compound, symmetry, functional, result
WMo, P21/m, MS2, DOS near EF (about ±0.2 eV) 0.508 states/eV per atom; average vF 7.460 10⁵ m/s
HfC (hafnium carbide), P63/mmc, WC, DOS near EF (about ±0.2 eV) 0.085 states/eV per atom